formula  space group  system  theory  result
monoclinic Ba3CaPd  Cm  gap: HSE06  Meep, on r2SCAN  mask-induced best-focus difference between two pitches 21.1 nm; contrast of the reticle's dense line/space pattern 96.9 %
hexagonal molybdenum ditelluride  -  -  Meep, on r2SCAN+rVV10 with the gap of HSE06  193 nm extinction ratio as a wire-grid polarizer 15.5 dB; 193 nm transmittance as a wire-grid polarizer 28 %